DFT results

PBE run on orthorhombic hafnium zirconium titanium oxide HfZrTi2O8 (space group C222), (100) biaxial strain, ε = +1% finished: theoretical band gap = 2.22 eV
PBEsol run on hexagonal intermetallic Fe2Mo (space group P63/mmc), (10-10) biaxial strain, ε = +3% (remark: doubtful) finished: theoretical band gap = 0.00 eV